Computed values

[r²SCAN+rVV10] amorphous SiO2 with 2.1 OSiMe3 and 2.1 OH per nm², O atom (in C2H4O2; bonded to C, and to Si of the surface) of reacted acetic acid (turned into C3H7O2 (with CH3 from the slab, on Si)), surface coverage 0.69 nm⁻² (remark: one small patch, and a learned potential made the glass; the surface is metastable, as it has a lower form; other products may be lower): O-C bond distance = 1.43 Å, interatomic distance of the O-Si bond (adsorbate to substrate) = 1.64 Å, height z (z = 0 at the top heavy atom of the adsorbate-free surface) = -0.7 Å
[r²SCAN ΔSCF on r²SCAN+rVV10 geometries] hydroxyl-terminated α-Al2O3(0001) at a bridging OH coverage of 15.3 nm⁻², surface O atom (bonded to H and Al, and to Ge of the adsorbate; donating an H bond to O; 0.2 Å above the adsorbate-free surface's top heavy atom) beside intact adsorbed GeF4, surface coverage 0.73 nm⁻² (remark: its lab check passed, but had no case like this): O 1s core-electron binding energy (CEBE) from the adsorbate-free substrate's vacuum level on a scale anchored to one measured line = 537.24 eV, XPS chemical shift of O 1s from the substrate component = 3.00 eV, initial-state part of BE(O 1s) − BE(substrate O 1s) = 2.64 eV, final-state relaxation term in BE(O 1s) − BE(substrate O 1s) = 0.36 eV
[PBE0-D3(BJ)//ωB97X-D3(BJ)] gas-phase EI fragmentation CF3CF2CHF2 + e⁻ → [CF3CF2CHF]⁺ + F + 2e⁻, parent molecule: 1,1,1,2,2,3,3-heptafluoropropane: reaction threshold energy from thermochemistry at 0 K = 14.44 eV
[a mean-field microkinetic model on r²SCAN+rVV10//rev-vdW-DF2 (worse than guessing on published processes)] thermal atomic layer deposition of iridium on the Ir(111) surface from IrCp(C2H4)2 followed by O2 and then NH3, doses: 10 Pa for 2 s then 100 Pa for 10 s then 100 Pa for 10 s, with 5 s purges (remark: this model missed its lab check; the model has no sink for the precursor's carbon, so any that stays limits growth; no growth of Ir, with solid C favoured; that may be false, as this functional puts deposition too far uphill; not yet steady): net Ir growth per cycle at 100 °C = 0.00 atoms/nm²